gas-phase ligand exchange Rh(cod)Cp + AlCl3 → Rh(cod)Cl + AlCpCl2, cod: 1,5-cyclooctadiene by r²SCAN-D4//ωB97X-D3(BJ) (remark: not checked against measurements) => H(TS) − ΣH(isolated starting reactants) at 298 K for step 1 of 2 on the singlet path -27.0 kJ/mol
exchange reaction RuCl4(g) + BH3(g) → RuHCl3(g) + BH2Cl(g) by PBE0-D3(BJ)//ωB97X-D3(BJ) (remark: not checked against measurements; a ground state's spin is unsure) => H(TS) − ΣH(isolated starting reactants) at 298 K for step 2 of 2 on the singlet path -109.8 kJ/mol
the gas-phase oxidative addition Co(CO)2(NO) + Si2H6 → Co(SiH3)2(CO)2(NO) by ωB97M-V//ωB97X-D3(BJ) (remark: this method missed its lab check on activation energies; spin-contaminated) => H(TS) − ΣH(isolated starting reactants) at 298 K for step 1 of 2 on the singlet path -2.6 kJ/mol
gas-phase ligand exchange Ir(acac)(CO)2 + Al(CH3)2Cl → IrCl(CO)2 + Al(acac)(CH3)2, acac: acetylacetonate by ωB97M-V//ωB97X-D3(BJ) (remark: not checked against measurements) => H(TS) − ΣH(isolated starting reactants) at 298 K for step 2 of 2 on the singlet path -82.4 kJ/mol
exchange reaction WF6(g) + BCl3(g) → WClF5(g) + BCl2F(g) by PW6B95-D3(BJ)//ωB97X-D3(BJ) (remark: not checked against measurements) => H(TS) − ΣH(isolated starting reactants) at 298 K for step 1 of 2 on the singlet path 77.3 kJ/mol
the gas-phase ligand exchange WF6 + TiCl4 → WClF5 + TiCl3F by PW6B95-D3(BJ)//ωB97X-D3(BJ) (remark: not checked against measurements) => H(TS) − ΣH(isolated starting reactants) at 298 K for step 2 of 2 on the singlet path 51.3 kJ/mol
exchange reaction WF6(g) + AlH(CH3)2(g) → WHF5(g) + Al(CH3)2F(g) by r²SCAN-D4//ωB97X-D3(BJ) (remark: not checked against measurements) => H(TS) − ΣH(isolated starting reactants) at 298 K for step 1 of 2 on the singlet path -5.5 kJ/mol
exchange reaction Rh(CH2CHCH2)3(g) + BH3(g) → RhH(CH2CHCH2)2(g) + BH2CH2CHCH2(g) by r²SCAN-D4//ωB97X-D3(BJ) (remark: not checked against measurements; a lower saddle may exist) => H(TS) − ΣH(isolated starting reactants) at 298 K for step 2 of 2 on the singlet path -32.1 kJ/mol